Relaxed structures from a DFT study of N on O's site near the interface of amorphous HfO2 on amorphous InGaZn4O7

They can include metastable forms and reference structures, such as a clean host or a free molecule. Learned potentials proposed many of the starting structures, and made any amorphous part.

A periodic cell (Ga22Hf80In22NO313Zn88, net moment 1 μB), relaxed in HSE06:
526
Lattice="11 11 0 -11 11 0 0 0 26.5684" pbc="T T T"
O -6.598 8.621 0.103
O 4.414 8.623 0.074
O -0.046 7.115 0.533
O -0.048 18.114 0.547
O 2.963 6.487 0.626
O 2.954 17.488 0.637
In 1.48 2.522 0.848
In 1.467 13.518 0.85
O -4.215 8.977 0.888
O 6.805 8.982 0.868
O -1.283 9.5 0.859
O -1.268 20.5 0.878
Zn 0.159 10.791 1.044
Zn 0.171 21.796 1.048
Zn -3.664 7.103 1.089
Zn -3.655 18.106 1.091
O -4.836 5.546 1.306
Zn 2.868 8.395 1.341
O -4.822 16.544 1.302
Zn -8.138 8.388 1.383
Zn -5.107 12.803 1.421
Zn 5.901 12.801 1.411
O 1.326 4.487 1.46
O -9.129 9.98 1.498
O 1.873 9.981 1.465
In 8.007 10.525 1.54
O -5.842 10.988 1.499
O 5.16 10.988 1.483
O 1.304 15.483 1.465
In -3.006 10.519 1.55
Zn 4.414 6.002 1.919
Zn 4.41 17.019 1.942
O -0.128 1.598 2.012
O -0.138 12.588 2.015
Zn -0.828 7.915 2.164
Zn -7.676 11.082 2.175
Zn 3.325 11.078 2.162
Zn -0.824 18.918 2.183
O -3.189 12.44 2.276
O 7.82 12.441 2.266
Zn 5.575 9.201 2.436
Zn -5.449 9.178 2.462
O -8.379 12.884 2.49
O 2.617 12.873 2.48
O 5.382 14.233 2.583
O -5.628 14.252 2.577
O -2.117 4.121 2.681
Zn -4.097 4.369 2.698
O -2.118 15.118 2.699
Zn -4.095 15.372 2.704
Ga -1.696 2.365 2.751
O -2.573 7.237 2.766
O -6.747 7.833 2.82
O 4.29 7.844 2.762
Ga -1.702 13.359 2.764
O -2.571 18.241 2.777
Zn 1.487 5.196 3.211
Zn 1.474 16.183 3.216
O 3.464 5.488 3.628
O 0.114 6.506 3.623
O -3.942 9.963 3.556
O 7.066 9.971 3.552
O 3.455 16.458 3.619
Zn 0.983 1.87 3.729
Zn 0.979 12.854 3.726
In -7.269 14.236 3.747
In 3.728 14.223 3.738
O 0.109 17.503 3.669
O -0.725 9.177 3.874
O -0.729 20.161 3.924
O -7.012 10.576 4.017
O 3.988 10.566 4.005
In -1.966 5.7 4.115
In -1.971 16.702 4.129
O 1.731 3.565 4.447
Ga 3.749 7.184 4.439
Zn -2.785 8.648 4.376
Zn 8.209 8.657 4.396
Zn -5.214 11.218 4.4
Zn 5.781 11.22 4.396
O 1.725 14.544 4.436
O -1.038 1.87 4.485
O -1.041 12.873 4.496
Ga 3.684 18.125 4.51
O -3.932 4.881 4.616
O 2.235 8.339 4.589
O -3.935 15.889 4.625
O 2.203 19.343 4.612
Ga 0.431 7.944 4.741
Zn -0.864 10.926 4.722
Zn 10.139 10.934 4.717
Ga 0.41 18.94 4.787
O -5.995 13.089 5.042
O 5 13.079 5.042
O -9.721 11.312 5.103
O 1.281 11.311 5.108
Ga -8.262 10.039 5.184
Ga 2.74 10.041 5.184
Zn -4.653 14.381 5.51
Zn 6.346 14.374 5.502
O -2.742 7.191 5.65
O -5.952 7.413 5.687
O 5.059 7.427 5.675
O -2.736 18.196 5.667
O -1.014 4.915 5.842
Zn 0.969 4.659 5.944
Zn 1.012 15.664 5.932
O -0.989 15.95 5.862
Zn -1.463 3.027 6.09
Zn -4.491 6.152 6.073
O 8.91 10.446 6.125
O -2.098 10.473 6.132
Zn -1.452 14.05 6.095
Zn -4.491 17.156 6.092
O -4.99 10.867 6.385
O 6.019 10.862 6.378
O 2.287 17.038 6.393
O 2.183 6.027 6.536
N -0.077 7.953 6.534
O 0.052 18.93 6.579
Ga 1.181 1.332 6.669
Ga 1.181 12.34 6.67
O 7.749 13.424 6.744
Zn -5.65 8.998 6.774
Zn 5.351 9.004 6.781
Zn -6.341 12.309 6.773
Zn 4.661 12.301 6.774
O -3.251 13.444 6.752
O 0.423 2.957 6.944
O -7.676 9.554 6.889
O 3.346 9.584 6.886
O 0.432 13.973 6.934
O -5.663 15.537 6.907
O 5.357 15.532 6.904
Ga -3.328 11.533 6.961
Ga 7.68 11.518 6.954
In -1.552 6.529 7.324
In -1.554 17.562 7.323
Zn -0.836 9.577 7.371
O -8.154 12.151 7.431
O 2.845 12.166 7.435
Zn -0.835 20.56 7.367
Zn 3.668 5.251 7.525
Zn 3.688 16.282 7.505
Zn 1.921 18.574 7.624
O 0.153 0.249 7.742
Zn 1.924 7.504 7.759
O 0.154 11.267 7.755
O -3.368 5.532 8
O -3.382 16.536 7.997
O -4.675 8.345 8.373
O 6.335 8.346 8.377
In -4.428 14.67 8.437
In 6.574 14.669 8.435
Ga -8.339 10.445 8.479
Ga 2.66 10.443 8.47
O -5.76 13.032 8.504
O 5.25 13.024 8.504
Zn 0.645 3.877 8.738
Zn 0.648 14.893 8.724
O -0.328 16.576 8.736
O -0.332 5.552 8.757
O -1.646 8.423 8.803
O 1.474 9.029 8.847
O -3.314 11.276 8.768
O 7.702 11.26 8.76
O -1.614 19.386 8.757
O 3.52 6.877 8.927
O 2.609 15.132 8.933
O 3.499 17.88 8.891
O 1.484 20.05 8.862
O 2.607 4.123 8.961
Zn -7.679 13.333 9.229
Zn 3.322 13.34 9.214
Ga 0.256 0.908 9.466
Zn -6.377 8.351 9.485
Zn 4.639 8.358 9.508
Ga 0.259 11.922 9.475
In -4.257 6.471 9.619
O -6.805 10.249 9.61
O 4.193 10.247 9.608
Zn -5.264 11.544 9.622
Zn 5.741 11.537 9.623
In -4.263 17.463 9.628
O -0.307 2.574 9.83
In 7.704 9.344 9.811
In -3.315 9.353 9.828
O 2.054 11.733 9.848
O -0.286 13.595 9.831
O -8.947 11.75 9.852
O 5.367 15.899 10.043
O -5.631 15.889 10.054
In -0.101 8.938 10.3
In -0.066 19.93 10.292
O -0.875 10.883 10.416
O 10.124 10.859 10.399
Zn -2.744 12.353 10.446
Zn 8.259 12.356 10.439
O -3.627 14.123 10.41
O 7.37 14.123 10.408
In 3.33 5.481 10.499
Ga -0.733 5.917 10.481
In 3.318 16.495 10.472
Ga -0.73 16.92 10.469
O -2.577 6.12 10.896
O -4.938 7.991 10.874
O 6.068 7.985 10.884
O -2.574 17.117 10.887
O 4.077 13.085 11.045
O 0.506 7.133 11.073
O -4.104 10.991 11.105
O 6.906 10.982 11.096
O -6.915 13.077 11.056
O 0.51 18.123 11.082
Zn -5.417 14.333 11.38
Zn 5.573 14.345 11.37
O -2.081 8.881 11.524
In -7.665 10.973 11.545
In 3.331 10.975 11.542
O -2.071 19.861 11.494
Zn -2.583 4.269 11.644
Zn -2.579 15.268 11.644
O -0.582 4.553 11.729
O -0.582 15.559 11.722
Zn -0.236 2.625 11.786
Zn -0.236 13.634 11.787
O -9.399 9.803 11.946
O 1.598 9.803 11.941
O 2.299 4.595 12.106
O 3.708 6.909 12.092
O 2.3 15.602 12.089
O 3.711 17.908 12.084
Zn 2.046 7.951 12.166
Zn 9.419 10.613 12.247
Zn 2.053 18.952 12.172
Zn -1.581 10.629 12.264
O -1.922 12.608 12.305
O 9.078 12.595 12.3
Zn -8.245 13.663 12.414
Zn 2.751 13.671 12.405
Zn -2.703 7.389 12.563
Ga -5.836 7.948 12.585
Ga 5.16 7.949 12.598
O -6.287 9.735 12.599
O 4.713 9.739 12.592
Zn -2.703 18.385 12.556
Zn 6.371 10.786 12.947
O 1.023 1.832 12.981
Zn -4.631 10.786 12.955
O 1.023 12.835 12.978
Zn 0.548 5.45 13.091
Zn 0.549 16.457 13.081
O -5.857 15.011 13.177
O 5.143 15.013 13.172
O -4.462 7.03 13.436
O 6.542 7.028 13.437
O -7.276 11.938 13.466
O 3.722 11.942 13.459
O -2.825 4.1 13.567
Zn 3.48 5.104 13.645
O -2.824 15.105 13.569
Zn 3.479 16.112 13.631
Zn -9.953 10.86 13.698
Zn 1.05 10.863 13.696
O 1.386 7.124 13.783
O -4.46 12.621 13.792
O 6.539 12.619 13.785
O 1.391 18.124 13.785
O -1.448 6.657 13.892
O -0.795 9.978 13.896
Ga -2.734 13.277 13.875
Ga 8.267 13.271 13.867
O -1.449 17.66 13.89
O -0.798 20.973 13.885
Zn -4.514 5.085 13.988
Zn -4.515 16.086 13.989
Zn -0.26 8.124 14.341
O -3.835 9.596 14.298
O 7.17 9.594 14.288
Zn -0.256 19.123 14.342
O 2.954 3.196 14.416
O 2.953 14.201 14.407
O -0.076 4.265 14.648
Zn -6.929 10.262 14.619
Zn 4.073 10.267 14.614
O -0.074 15.267 14.642
O -6.487 8.208 14.737
O 4.514 8.206 14.726
Hf -6.194 13.236 14.689
Hf 4.805 13.24 14.68
O -8.819 9.727 14.905
O 2.185 9.73 14.901
Hf 1.131 2.688 14.988
Hf 1.132 13.691 14.985
O -1.699 12.532 15.193
O 9.301 12.53 15.189
Hf -1.724 5.259 15.359
Hf 2.573 7.719 15.425
Hf -2.259 10.33 15.387
Hf 8.742 10.329 15.381
Hf -1.722 16.261 15.357
O 3.101 16.759 15.446
Hf 2.575 18.716 15.431
O 3.097 5.761 15.452
Hf -4.492 7.849 15.536
Hf 6.51 7.849 15.534
O -3.733 5.897 15.621
O -10.03 11.858 15.604
O 0.972 11.86 15.601
O -3.732 16.897 15.623
O -6.232 11.693 16.027
O 4.768 11.696 16.02
O -5.898 14.774 16.043
O 5.102 14.773 16.04
O -2.526 8.348 16.116
O -2.528 19.349 16.115
O -2.809 3.764 16.241
O 0.643 7.953 16.163
O -2.809 14.765 16.241
O 0.643 18.945 16.166
O 7.533 11.466 16.55
O -0.756 10.002 16.635
O -3.467 11.468 16.554
O -0.753 20.997 16.626
O 1.821 3.312 16.811
O 1.825 14.312 16.808
Hf -9.695 10.278 16.871
Hf 1.304 10.279 16.868
O -5.615 6.573 17.019
O 5.387 6.575 17.017
O -5.126 9.105 17.016
O 5.87 9.108 17.008
Hf 3.379 4.626 17.127
O -1.179 6.03 17.137
Hf 3.382 15.626 17.122
O -1.182 17.029 17.138
O -8.102 8.769 17.199
O 2.899 8.768 17.194
Hf -2.273 13.073 17.233
Hf 8.726 13.07 17.23
Hf -4.407 4.716 17.379
Hf -4.407 15.717 17.379
Hf -0.903 8.039 17.471
Hf -0.904 19.039 17.469
Hf -5.154 11.072 17.672
Hf 5.845 11.074 17.667
O -0.757 3.509 18.06
O -9.062 11.701 18.081
O 1.938 11.7 18.079
O -0.754 14.51 18.058
Hf -6.526 7.928 18.189
Hf 4.473 7.929 18.186
O -0.851 1.033 18.295
O 2.976 6.222 18.314
O -0.851 12.036 18.3
O -3.76 13.865 18.337
O 7.239 13.863 18.334
O 2.976 17.221 18.312
Hf 0.902 2.304 18.512
Hf 0.904 13.304 18.512
O -6.119 15.262 18.498
O 4.88 15.259 18.497
O 0.325 9.395 18.649
O 0.321 20.397 18.648
O -3.321 5.811 18.747
O -3.321 16.814 18.75
O -2.252 8.665 18.919
O -2.254 19.666 18.917
O -6.268 9.878 18.97
O 4.733 9.879 18.966
O -3.505 11.291 19.011
O 7.494 11.291 19.007
O 2.319 3.797 19.204
Hf -1.45 5.094 19.189
O -5.914 12.483 19.209
O 5.084 12.484 19.208
O 2.319 14.796 19.206
Hf -1.449 16.092 19.189
O 0.307 6.862 19.336
O 0.309 17.864 19.337
Hf -1.64 10.604 19.567
Hf 9.358 10.604 19.568
O -5.365 7.423 19.832
O 5.634 7.421 19.828
Hf 1.851 5.675 20.074
Hf -6.819 14.222 20.084
Hf 4.18 14.222 20.086
Hf 1.852 16.675 20.073
Hf -3.339 7.68 20.29
Hf 7.661 7.672 20.282
Hf -3.796 12.979 20.321
Hf 7.202 12.981 20.317
O -2.353 3.628 20.377
Hf 1.068 8.76 20.37
O -2.35 14.625 20.377
Hf 1.066 19.76 20.369
O 0.627 1.994 20.516
O 0.631 12.993 20.517
O 2.76 7.565 20.61
O -8.607 10.302 20.569
O 2.396 10.301 20.567
Hf -6.65 10.966 20.557
Hf 4.353 10.965 20.555
O 2.76 18.567 20.61
O -0.056 4.669 20.724
O -0.053 15.669 20.722
O -2.018 12.115 20.847
O 8.981 12.118 20.843
O -2.012 6.398 20.922
O -2.008 17.395 20.92
O -0.123 10.334 21.051
O -5.109 14.409 21.102
O 5.891 14.408 21.102
O -0.125 21.334 21.05
O 3.563 4.982 21.182
O -7.675 12.66 21.177
O 3.327 12.657 21.181
O 3.564 15.986 21.182
O -2.65 9.509 21.284
O 8.351 9.509 21.283
O -4.846 11.511 21.427
O 6.157 11.512 21.423
Hf -0.991 2.731 21.567
Hf -0.987 13.727 21.566
Hf -6.311 7.385 21.665
Hf 4.692 7.383 21.661
Hf -9.424 11.708 21.833
Hf 1.578 11.704 21.835
O -6.289 9.44 21.892
O 4.722 9.436 21.884
O -0.046 7.986 22.064
O 6.717 7.97 22.143
O -0.047 18.983 22.064
O -4.29 7.979 22.151
O 1.402 5.944 22.303
O 1.402 16.945 22.304
Hf -0.772 16.884 22.448
Hf -0.773 5.887 22.451
O -5.265 5.884 22.638
O 5.735 5.882 22.637
Hf -4.404 10.032 22.708
Hf 6.611 10.025 22.692
O -3.158 13.528 22.656
O 7.847 13.531 22.655
Hf -1.121 9.86 22.84
Hf -1.111 20.859 22.845
O -0.158 1.154 22.941
O -0.158 12.156 22.938
O 1.733 3.262 22.97
O -9.378 9.724 23.005
O 1.641 9.724 23.007
O 1.741 14.271 22.977
Hf -4.462 15.068 22.958
Hf 6.539 15.07 22.957
Hf 2.954 4.684 23.13
Hf 2.96 15.693 23.134
O -0.701 3.942 23.189
O -0.7 14.939 23.187
O 3.559 7.281 23.348
O -2.728 5.49 23.418
O -2.725 16.488 23.416
O 3.556 18.274 23.351
Hf 1.529 7.712 23.46
O 8.287 10.883 23.547
Hf 1.528 18.71 23.461
O -2.719 10.883 23.551
O -6.381 14.486 23.624
O 4.621 14.49 23.625
O -2.17 8.272 23.782
O -8.64 11.996 23.774
O 2.349 12.002 23.78
O -2.163 19.271 23.784
Hf -3.889 7.075 24.086
Hf -3.88 18.074 24.084
O -5.272 11.596 24.226
O 5.732 11.602 24.225
Hf 0.54 2.469 24.487
O -0.044 6.718 24.466
O -4.943 8.891 24.486
O 6.072 8.894 24.472
Hf 0.545 13.468 24.485
O -0.04 17.721 24.475
Hf -3.243 12.508 24.635
Hf 7.758 12.51 24.628
O -0.214 9.661 24.724
O -0.217 20.666 24.736
O 2.458 5.681 24.846
Hf -6.941 12.888 24.845
Hf 4.055 12.892 24.844
Zn -1.861 4.141 24.882
O -3.817 14.578 24.949
O 7.181 14.58 24.948
Zn -1.858 15.138 24.879
O 2.458 16.682 24.855
Hf -9.16 10.438 24.99
Hf 1.842 10.435 24.995
O -1.458 2.106 25.092
O -1.459 13.103 25.091
O -5.403 6.123 25.244
O 5.605 6.119 25.241
O 2.147 8.412 25.277
O 2.152 19.419 25.273
Hf 3.917 7.16 25.437
Hf -7.09 7.165 25.452
O 2.398 2.903 25.594
Hf -1.151 8.096 25.633
O 2.397 13.902 25.602
Hf -1.147 19.095 25.639
O -0.01 4.108 25.734
O -7.334 11.027 25.741
O 3.67 11.028 25.731
O -0.011 15.106 25.732
O -2.807 6.991 25.897
O -2.801 17.987 25.898
O 0.821 0.885 26.043
Hf -5.436 10.191 26.042
Hf 5.574 10.197 26.022
O 0.815 11.883 26.042
Zn -5.082 15.401 26.245
Zn 5.909 15.404 26.245
O -3.712 11.388 26.297
O 7.295 11.394 26.291
Hf 1.095 5.641 26.389
O -5.886 13.605 26.363
O 5.112 13.608 26.361
Hf 1.091 16.64 26.395
